Simulation summary

1. La2Pt4ZnAg3 (space group C222, no. 21): r2SCAN meta-GGA average bond length from Ag to its 8 closest atoms 2.805 Å
2. AgAuSn8 (space group C222, no. 21): r2SCAN meta-GGA average bond length from Ag to its 8 closest atoms 2.910 Å